an isolated pair of neutral Ne and Tc atoms, lowest electronic state found, spin-unrestricted by scalar-relativistic r²SCAN => expectation value of S² (1.8 Å apart) 8.77, expectation value of S² (2 Å apart) 8.77, expectation value of S² (2.2 Å apart) 8.77, expectation value of S² (2.4 Å apart) 8.77, expectation value of S² (2.6 Å apart) 8.76, expectation value of S² (2.8 Å apart) 8.76
two-atom system of uncharged Be and Re in free space, different orbitals for different spins, lowest state found by scalar-relativistic r²SCAN => expectation value of S² (0.45 Å apart) 0.75, expectation value of S² (0.5 Å apart) 0.75, expectation value of S² (0.6 Å apart) 0.75, expectation value of S² (0.7 Å apart) 0.75, expectation value of S² (0.8 Å apart) 0.76, expectation value of S² (0.9 Å apart) 0.76
two-atom system of uncharged Cr and Re in free space, different orbitals for different spins, lowest state found by scalar-relativistic r²SCAN => expectation value of S² (0.3 Å apart) 8.77, expectation value of S² (0.35 Å apart) 8.76, expectation value of S² (0.4 Å apart) 0.76, expectation value of S² (0.45 Å apart) 3.76, expectation value of S² (0.5 Å apart) 3.76, expectation value of S² (0.6 Å apart) 3.76
two-atom system of uncharged H and K in free space, different orbitals for different spins, lowest state found by scalar-relativistic r²SCAN => expectation value of S² (1.2 Å apart) 0.00, expectation value of S² (1.3 Å apart) 0.00, expectation value of S² (1.4 Å apart) 0.00, expectation value of S² (1.5 Å apart) 0.00, expectation value of S² (1.6 Å apart) 0.00, expectation value of S² (1.8 Å apart) 0.00
two-atom system of uncharged S and Bi in free space, different orbitals for different spins, lowest state found by scalar-relativistic r²SCAN => expectation value of S² (1.3 Å apart) 0.76, expectation value of S² (1.4 Å apart) 0.76, expectation value of S² (1.5 Å apart) 0.76, expectation value of S² (1.6 Å apart) 0.76, expectation value of S² (1.8 Å apart) 0.76, expectation value of S² (2 Å apart) 0.76
an isolated pair of neutral Be and Xe atoms, lowest electronic state found, spin-unrestricted by scalar-relativistic r²SCAN => expectation value of S² (1.5 Å apart) 0.00, expectation value of S² (1.6 Å apart) 2.00, expectation value of S² (1.8 Å apart) 0.00, expectation value of S² (2 Å apart) 0.00, expectation value of S² (2.2 Å apart) 0.00, expectation value of S² (2.4 Å apart) 0.00
an isolated pair of neutral He and Zr atoms, lowest electronic state found, spin-unrestricted by scalar-relativistic r²SCAN => expectation value of S² (0.3 Å apart) 6.01, expectation value of S² (0.35 Å apart) 6.01, expectation value of S² (0.4 Å apart) 6.01, expectation value of S² (0.45 Å apart) 6.01, expectation value of S² (0.5 Å apart) 6.01, expectation value of S² (0.6 Å apart) 6.00
two-atom system of uncharged C and Zn in free space, different orbitals for different spins, lowest state found by scalar-relativistic r²SCAN => expectation value of S² (1.5 Å apart) 2.15, expectation value of S² (1.6 Å apart) 2.20, expectation value of S² (1.8 Å apart) 2.24
two-atom system of uncharged Al and Ru in free space, different orbitals for different spins, lowest state found by scalar-relativistic r²SCAN => expectation value of S² (0.2 Å apart) 3.75, expectation value of S² (0.25 Å apart) 3.75, expectation value of S² (0.3 Å apart) 3.75, expectation value of S² (0.35 Å apart) 3.75, expectation value of S² (0.4 Å apart) 0.75, expectation value of S² (0.45 Å apart) 0.76
two-atom system of uncharged P and Pd in free space, different orbitals for different spins, lowest state found by scalar-relativistic r²SCAN => expectation value of S² (2 Å apart) 3.76
two-atom system of uncharged Cl and As in free space, different orbitals for different spins, lowest state found by scalar-relativistic r²SCAN => expectation value of S² (0.2 Å apart) 6.01, expectation value of S² (0.25 Å apart) 2.00, expectation value of S² (0.3 Å apart) 2.00, expectation value of S² (0.35 Å apart) 0.00, expectation value of S² (0.4 Å apart) 2.02, expectation value of S² (0.45 Å apart) 6.01
two-atom system of uncharged H and Pd in free space, different orbitals for different spins, lowest state found by scalar-relativistic r²SCAN => expectation value of S² (0.6 Å apart) 0.75, expectation value of S² (0.7 Å apart) 0.75, expectation value of S² (0.8 Å apart) 0.75, expectation value of S² (0.9 Å apart) 0.75, expectation value of S² (1 Å apart) 0.75, expectation value of S² (1.1 Å apart) 0.75
isolated neutral Rb–Rb atom pair, different orbitals for different spins, lowest state found by scalar-relativistic r²SCAN => expectation value of S² (0.7 Å apart) 0.00, expectation value of S² (0.8 Å apart) 0.00, expectation value of S² (0.9 Å apart) 0.00, expectation value of S² (1 Å apart) 2.00, expectation value of S² (1.1 Å apart) 2.00, expectation value of S² (1.2 Å apart) 6.00
two-atom system of uncharged Mg and Tc in free space, different orbitals for different spins, lowest state found by scalar-relativistic r²SCAN => expectation value of S² (0.5 Å apart) 0.89, expectation value of S² (0.6 Å apart) 0.88, expectation value of S² (0.7 Å apart) 1.91, expectation value of S² (0.8 Å apart) 3.80, expectation value of S² (0.9 Å apart) 1.01, expectation value of S² (1 Å apart) 0.76
two-atom system of uncharged O and Ti in free space, different orbitals for different spins, lowest state found by scalar-relativistic r²SCAN => expectation value of S² (0.4 Å apart) 0.00, expectation value of S² (0.45 Å apart) 2.00, expectation value of S² (0.5 Å apart) 2.00, expectation value of S² (0.6 Å apart) 6.00, expectation value of S² (0.7 Å apart) 2.00, expectation value of S² (0.8 Å apart) 2.00
an isolated pair of neutral Mn and Ni atoms, lowest electronic state found, spin-unrestricted by scalar-relativistic r²SCAN => expectation value of S² (2 Å apart) 8.93
an isolated pair of neutral Zr and In atoms, lowest electronic state found, spin-unrestricted by scalar-relativistic r²SCAN => expectation value of S² (1.3 Å apart) 8.76, expectation value of S² (1.4 Å apart) 8.76, expectation value of S² (1.5 Å apart) 3.77, expectation value of S² (1.6 Å apart) 3.77, expectation value of S² (1.8 Å apart) 0.79, expectation value of S² (2 Å apart) 3.80
two-atom system of uncharged Mo and Os in free space, different orbitals for different spins, lowest state found by scalar-relativistic r²SCAN => expectation value of S² (1.4 Å apart) 2.01, expectation value of S² (1.5 Å apart) 2.01, expectation value of S² (1.6 Å apart) 2.01, expectation value of S² (1.8 Å apart) 2.09, expectation value of S² (2 Å apart) 2.77
two-atom system of uncharged Ca and Ta in free space, different orbitals for different spins, lowest state found by scalar-relativistic r²SCAN => expectation value of S² (2.2 Å apart) 9.02, expectation value of S² (2.4 Å apart) 9.13
two-atom system of uncharged Si and Mn in free space, different orbitals for different spins, lowest state found by scalar-relativistic r²SCAN => expectation value of S² (0.15 Å apart) 0.76, expectation value of S² (0.2 Å apart) 0.77, expectation value of S² (0.25 Å apart) 0.77, expectation value of S² (0.3 Å apart) 0.75, expectation value of S² (0.35 Å apart) 0.75, expectation value of S² (0.4 Å apart) 0.75
an isolated pair of neutral Ag and Sb atoms, lowest electronic state found, spin-unrestricted by scalar-relativistic r²SCAN => expectation value of S² (0.8 Å apart) 0.00, expectation value of S² (0.9 Å apart) 0.00, expectation value of S² (1 Å apart) 0.00, expectation value of S² (1.1 Å apart) 0.00, expectation value of S² (1.2 Å apart) 2.01, expectation value of S² (1.3 Å apart) 2.01
an isolated pair of neutral Fe and Cd atoms, lowest electronic state found, spin-unrestricted by scalar-relativistic r²SCAN => expectation value of S² (2.2 Å apart) 6.14, expectation value of S² (2.4 Å apart) 6.14, expectation value of S² (2.6 Å apart) 6.07
two-atom system of uncharged Kr and Ta in free space, different orbitals for different spins, lowest state found by scalar-relativistic r²SCAN => expectation value of S² (0.8 Å apart) 0.76, expectation value of S² (0.9 Å apart) 0.76, expectation value of S² (1 Å apart) 0.76, expectation value of S² (1.1 Å apart) 0.75, expectation value of S² (1.2 Å apart) 0.75, expectation value of S² (1.3 Å apart) 0.75
two-atom system of uncharged In and Tl in free space, different orbitals for different spins, lowest state found by scalar-relativistic r²SCAN => expectation value of S² (0.4 Å apart) 2.01, expectation value of S² (0.45 Å apart) 0.00, expectation value of S² (0.5 Å apart) 0.00, expectation value of S² (0.6 Å apart) 2.01, expectation value of S² (0.7 Å apart) 0.00, expectation value of S² (0.8 Å apart) 0.00
two-atom system of uncharged Ru and I in free space, different orbitals for different spins, lowest state found by scalar-relativistic r²SCAN => expectation value of S² (0.8 Å apart) 0.76, expectation value of S² (0.9 Å apart) 0.76, expectation value of S² (1 Å apart) 0.76, expectation value of S² (1.1 Å apart) 0.76, expectation value of S² (1.2 Å apart) 0.76, expectation value of S² (1.3 Å apart) 3.76
two-atom system of uncharged Be and Ne in free space, different orbitals for different spins, lowest state found by scalar-relativistic r²SCAN => expectation value of S² (2 Å apart) 0.00, expectation value of S² (2.2 Å apart) 0.00, expectation value of S² (2.4 Å apart) 0.00, expectation value of S² (2.6 Å apart) 0.00, expectation value of S² (2.8 Å apart) 0.00, expectation value of S² (3 Å apart) 0.00
two-atom system of uncharged Si and Zr in free space, different orbitals for different spins, lowest state found by scalar-relativistic r²SCAN => expectation value of S² (1.1 Å apart) 2.02, expectation value of S² (1.2 Å apart) 2.01, expectation value of S² (1.3 Å apart) 2.01, expectation value of S² (1.4 Å apart) 2.00, expectation value of S² (1.5 Å apart) 2.01, expectation value of S² (1.6 Å apart) 2.01
two-atom system of uncharged Na and Rb in free space, different orbitals for different spins, lowest state found by scalar-relativistic r²SCAN => expectation value of S² (1.1 Å apart) 0.00, expectation value of S² (1.2 Å apart) 0.00, expectation value of S² (1.3 Å apart) 0.00, expectation value of S² (1.4 Å apart) 0.00, expectation value of S² (1.5 Å apart) 0.00, expectation value of S² (1.6 Å apart) 0.00
an isolated pair of neutral Sb and Au atoms, lowest electronic state found, spin-unrestricted by scalar-relativistic r²SCAN => expectation value of S² (0.4 Å apart) 2.01, expectation value of S² (0.45 Å apart) 0.00, expectation value of S² (0.5 Å apart) 0.00, expectation value of S² (0.6 Å apart) 2.03, expectation value of S² (0.7 Å apart) 0.00, expectation value of S² (0.8 Å apart) 0.00
two-atom system of uncharged Sn and Hf in free space, different orbitals for different spins, lowest state found by scalar-relativistic r²SCAN => expectation value of S² (0.9 Å apart) 2.04, expectation value of S² (1 Å apart) 2.01, expectation value of S² (1.1 Å apart) 2.01, expectation value of S² (1.2 Å apart) 2.02, expectation value of S² (1.3 Å apart) 2.02, expectation value of S² (1.4 Å apart) 2.02
an isolated pair of neutral Li and N atoms, lowest electronic state found, spin-unrestricted by scalar-relativistic r²SCAN => expectation value of S² (1.2 Å apart) 2.01, expectation value of S² (1.3 Å apart) 2.01, expectation value of S² (1.4 Å apart) 2.01, expectation value of S² (1.5 Å apart) 2.02
two-atom system of uncharged Zn and W in free space, different orbitals for different spins, lowest state found by scalar-relativistic r²SCAN => expectation value of S² (2.4 Å apart) 12.02